Calculated properties

## F on N's site with added H near the interface of Al2O3 on GaN(0001), 0.4 Å into the GaN from its (0001) gallium-face interface with Al2O3 (interface 1)
HISS results
remark: one site in one model; one charge is only metastable; includes a wider rearrangement of the stack; the same calculation in HSE06 missed its lab check
E(+1/0) − EV, with EV of GaN: 4.11 eV

## interstitial O at the interfaces of SiO2 on both polar surfaces of GaN, 5.1 Å into the GaN from interface 2, the N face, (000-1), of GaN against SiO2, bonded to 4 Ga at charge +2, bonded to 3 Ga at charge -2
HISS results
remark: one site in one model; a metastable level in HSE06; the same calculation in HSE06 missed its lab check
E(0/-1) − EV, with EV of GaN: 3.93 eV
E(-1/-2) − EV, with EV of GaN: 2.70 eV

## nitrogen-vacancy–fluorine complex near the interface of Si3N4-capped polar GaN, 1.4 Å into the GaN from its (0001) gallium-face interface with Si3N4 (interface 1)
r2SCAN meta-GGA results
remark: one site in one model; a metastable level in HSE06; the same calculation in HSE06 missed its lab check
E(+2/+1) − EV, with EV of GaN: 2.33 eV
E(+1/0) − EV, with EV of GaN: 1.74 eV